We ran PBEsol on Sb3Se4Br (space group C2/m) and found that its formation energy is -0.4 eV atom⁻¹.
We ran PBEsol on tetragonal HgPbTe₂ (space group P4/mmm) and found that its formation energy is -0.2 eV atom⁻¹.
When rhombohedral lithium auride (space group R3̄m) is calculated with PBE, the formation energy is -0.4 eV atom⁻¹.
We ran PBE on Co2AuNiAs2 (space group P-62m) and found that its formation energy is 0.2 eV atom⁻¹.
When orthorhombic In₂GaP₃ (space group Imm2) is calculated with PBE, the formation energy is -0.3 eV atom⁻¹.
We ran BLYP on Ca2GeO4 (space group Pbam) (remark: doubtful: it includes the strain energy of another functional's geometry) and found that its formation energy is -2.5 eV atom⁻¹.
When monoclinic ordered Zr₀.₅Ti₀.₅Ge (space group P2/m) is calculated with PBE, the formation energy is -0.5 eV atom⁻¹.
When orthorhombic ordered Na₀.₅Li₀.₅AlSe₂ (space group C222₁) is calculated with PBE+D3 (remark: doubtful: it includes the strain energy of another functional's geometry), the formation energy is -1.1 eV atom⁻¹.
When Cs4Cl3Br (space group Pmmm) is calculated with RPBE (remark: doubtful: it includes the strain energy of another functional's geometry), the formation energy is -1.7 eV atom⁻¹.
We ran PET-OMAD-S (machine-learned potential) on monoclinic ordered Si₀.₅Ge₀.₅ (space group Cm) and found that its formation energy is 0.0 eV atom⁻¹.
We ran LDA on cubic ordered Sc₀.₂₅Al₀.₇₅N (space group P4̄3m) and found that its formation energy is -1.7 eV atom⁻¹.
When monoclinic Sr₃Fe₂MoO₉ (space group C2/m) is calculated with PBE+U, the formation energy is -2.5 eV atom⁻¹.
We ran PET-OMat-S (machine-learned potential) on hexagonal AuGaSe₂ (space group P6̄m2) (remark: doubtful: it includes the strain energy of another functional's geometry) and found that its formation energy is 0.0 eV atom⁻¹.
When orthorhombic HfTaTiN₃ (space group Imm2) is calculated with SevenNet-0 (machine-learned potential), the formation energy is -1.5 eV atom⁻¹.
When trigonal ordered HfS₀.₅Se₀.₇₅Te₀.₇₅ (space group P3m1) is calculated with optB88-vdW (remark: doubtful: it includes the strain energy of another functional's geometry), the formation energy is -1.2 eV atom⁻¹.
We ran RPBE on HfVN2 (space group P-6m2) (remark: doubtful: it includes the strain energy of another functional's geometry) and found that its formation energy is -1.0 eV atom⁻¹.